Simulation summary

Mo2As3P in Cm, gap: HSE06, wavelength: 365, period: 100, width: 30, height: 150 by Meep, on PBEsol -> WGP extinction ratio at λ = 365 nm 51.9 dB, wire-grid pass-axis transmission (365 nm) 55 %
NbTe2 (niobium(IV) telluride) in P63mc by Meep, on r²SCAN -> WGP extinction ratio at λ = 365 nm 44.0 dB, wire-grid pass-axis transmission (365 nm) 59 %
β-molybdenum monoboride in Cmcm by Meep, on r²SCAN -> WGP extinction ratio at λ = 365 nm 27.9 dB, wire-grid pass-axis transmission (365 nm) 65 %
B33 ZrPt by Meep, on r²SCAN -> WGP extinction ratio at λ = 365 nm 29.6 dB, wire-grid pass-axis transmission (365 nm) 65 %
Pr2RhAu in P21/m by Meep, on r²SCAN -> WGP extinction ratio at λ = 365 nm 26.9 dB, wire-grid pass-axis transmission (365 nm) 67 %
CaGa in Cmcm by Meep, on r²SCAN -> WGP extinction ratio at λ = 365 nm 17.6 dB, wire-grid pass-axis transmission (365 nm) 62 %
Zr4InN2 in P63/mmc by Meep, on r²SCAN -> WGP extinction ratio at λ = 365 nm 24.3 dB, wire-grid pass-axis transmission (365 nm) 65 %
Gd3CuO6 in P-1 by Meep, on r²SCAN+U with the gap of HSE06 -> WGP extinction ratio at λ = 365 nm 9.6 dB, wire-grid pass-axis transmission (365 nm) 76 %